Calculated properties

MgB2O4 (magnesium metaborate) (space group C2/c)
functional: r2SCAN
theoretical density: 3.34 g cm⁻³
energy relative to competing phases: 41 meV atom⁻¹
cohesive energy E_c: 6.33 eV per atom

Mg2CrAu (space group Fm-3m)
functional: r2SCAN
theoretical density: 7.04 g cm⁻³
energy relative to competing phases: 178 meV atom⁻¹
cohesive energy E_c: 2.79 eV per atom
density of states at the Fermi energy: 0.31 per eV per atom

SrRh2Se4 (space group Pnma)
functional: r2SCAN+rVV10
theoretical density: 6.96 g cm⁻³
energy relative to competing phases: 57 meV atom⁻¹
cohesive energy E_c: 4.48 eV per atom

CaCuSnS2 (space group P2_1/m)
functional: r2SCAN
theoretical density: 4.41 g cm⁻³
energy relative to competing phases: 52 meV atom⁻¹
cohesive energy E_c: 4.16 eV per atom
density of states at the Fermi energy: 0.09 per eV per atom

BaSr2Tc2O7 (space group I4/mmm)
functional: r2SCAN
theoretical density: 6.28 g cm⁻³
energy relative to competing phases: -4 meV atom⁻¹
cohesive energy E_c: 5.71 eV per atom

YInHfTe5 (space group Pm)
functional: r2SCAN+rVV10
theoretical density: 6.35 g cm⁻³
cohesive energy E_c: 4.22 eV per atom
density of states at the Fermi energy: 0.175 per eV per atom

GaNbMoO7 (space group P-3)
functional: r2SCAN+rVV10
theoretical density: 4.90 g cm⁻³
energy relative to competing phases: 68 meV atom⁻¹
cohesive energy E_c: 5.92 eV per atom

Ge2TaO6 (space group R-3)
functional: r2SCAN
theoretical density: 6.37 g cm⁻³
energy relative to competing phases: 80 meV atom⁻¹
cohesive energy E_c: 5.82 eV per atom

Cs8Cu6MnF30 (space group Fm-3m)
functional: r2SCAN+U
theoretical density: 2.01 g cm⁻³
energy relative to competing phases: 103 meV atom⁻¹

Mn2Al9 (space group C2/m)
functional: r2SCAN
theoretical density: 3.58 g cm⁻³
energy relative to competing phases: 29 meV atom⁻¹
cohesive energy E_c: 3.66 eV per atom
density of states at the Fermi energy: 0.39 per eV per atom

Ta24Os5Au3 (space group C222)
functional: r2SCAN
theoretical density: 17.69 g cm⁻³
energy relative to competing phases: -17 meV atom⁻¹
cohesive energy E_c: 7.85 eV per atom
density of states at the Fermi energy: 0.44 per eV per atom

InGeO (space group P4_2/mcm)
functional: r2SCAN+rVV10
theoretical density: 5.58 g cm⁻³
energy relative to competing phases: 40 meV atom⁻¹
cohesive energy E_c: 4.21 eV per atom